Calculated properties

At the DFT (r2SCAN) level, stannite Cu₂HgGeTe₄ (space group I4̄2m) shows a mean atomic volume of 28.7 Å3/atom.

At the PET-MAD-S 1.6 (machine-learned potential) level, SrCa₂Ir (space group Cmcm) shows a mean atomic volume of 31.0 Å3/atom.

According to DFT (PBEsol), Ni₃PdB₂ (space group Pm) has a mean atomic volume of 9.9 Å3/atom.

According to DFT (PBEsol), ZrNb7Ni (space group Imm2) has a mean atomic volume of 17.2 Å3/atom.